Calculated properties

the gas-phase reaction SiCl(CH3)3 + B(OH)(OSiH3)2 → Si(CH3)3(OB(OSiH3)2) + HCl (second reactant: a molecular model of boron's hydroxyl; surface modeled: silica) was studied in ωB97M-V//ωB97X-D3(BJ) (remark: not checked against measurements), where its enthalpy change of the reaction at 298 K equals -5.0 kJ/mol, its Gibbs free energy change for the reaction at 100 °C and 1 bar equals 5.9 kJ/mol, its Gibbs free energy change for the reaction at 200 °C and 1 bar equals 9.7 kJ/mol, its Gibbs free energy change for the reaction at 300 °C and 1 bar equals 13.6 kJ/mol and its Gibbs free energy change for the reaction at 400 °C and 1 bar equals 17.6 kJ/mol.

the gas-phase reaction MoCl5 + SiH(OSiH3)3 → Mo(Si(OSiH3)3)Cl4 + HCl (second reactant: a molecular model of a hydride; surface modeled: silica) was studied in ωB97M-V//ωB97X-D3(BJ) (remark: not checked against measurements; the new group bends back onto the metal, which a surface may not allow), where its enthalpy change of the reaction at 298 K equals 6.3 kJ/mol, its Gibbs free energy change for the reaction at 100 °C and 1 bar equals 25.1 kJ/mol, its Gibbs free energy change for the reaction at 200 °C and 1 bar equals 29.3 kJ/mol, its Gibbs free energy change for the reaction at 300 °C and 1 bar equals 33.3 kJ/mol and its Gibbs free energy change for the reaction at 400 °C and 1 bar equals 37.0 kJ/mol.

the gas-phase ligand exchange GeCl4 + Al(N(CH3)2)3 → GeCl3N(CH3)2 + Al(N(CH3)2)2Cl was studied in ωB97M-V//ωB97X-D3(BJ) (remark: not checked against measurements), where its enthalpy change of the reaction at 298 K equals -52.6 kJ/mol, its Gibbs free energy change for the reaction at 100 °C and 1 bar equals -64.5 kJ/mol, its Gibbs free energy change for the reaction at 200 °C and 1 bar equals -67.4 kJ/mol, its Gibbs free energy change for the reaction at 300 °C and 1 bar equals -70.3 kJ/mol and its Gibbs free energy change for the reaction at 400 °C and 1 bar equals -73.1 kJ/mol.

Within PBE0-D3(BJ), the gas-phase reaction Ta(NtBu)H(NEtMe)2 → Ta(NtBu)(NEtMe) + HNEtMe (remark: not checked against measurements) is found to have a reaction enthalpy ΔH_r at T = 298 K of 337.4 kJ/mol and an entropy of reaction, ΔS_rxn (T = 298 K, P = 1 bar) of 186 J/(mol K).